According to HSE06, Cd4HgS2TeSe2 [Cm] (remark: doubtful: it includes the strain energy of another functional's geometry) has a ΔE_mix vs. Cm Cd4HgS2Se3 and Cm Cd4HgS2Te3 of 8.846 meV/atom.